Calculated properties

tetragonal cerium iron germanide CeFeGe₃ (I4mm), uniaxially strained by +1% along [001]
functional: DFT (PBEsol)
minimum optical phonon frequency ω_min at the Γ point (imaginary modes negative): 103.6 1/cm

trigonal strontium silver magnesium phosphide Sr₃Ag₂Mg₂P₄ (P3̄m1), -1% isotropic strain within the (101̄0) plane
functional: DFT (PBEsol)
minimum optical phonon frequency ω_min at the Γ point (imaginary modes negative): 58.10 1/cm